DFT results

Formula	Case	Functional	Remark	Result
interstitial Ga near the a-HfO$_{2}$/a-InGaZn$_{4}$O$_{7}$ interface	0.1 Å into the amorphous HfO2 from interface 2, bonded to 5 O at charge +3, bonded to 5 O at charge +1	DFT-r2SCAN	one site in one model; a metastable level in HSE06; the same calculation in HSE06 missed its lab check	thermodynamic transition level ε(+2/+1) relative to the valence band maximum of amorphous InGaZn$_{4}$O$_{7}$ 1.30 eV
Sn_Zn point defect close to the interface of amorphous Al$_{2}$O$_{3}$ on amorphous InGaZn$_{4}$O$_{7}$	1.4 Å into the amorphous InGaZn4O7 from interface 2, at a site bonded to 4 O	HISS	one site in one model; a metastable level in HSE06; the same calculation in HSE06 missed its lab check	thermodynamic transition level ε(+1/0) relative to the valence band maximum of amorphous InGaZn$_{4}$O$_{7}$ 2.26 eV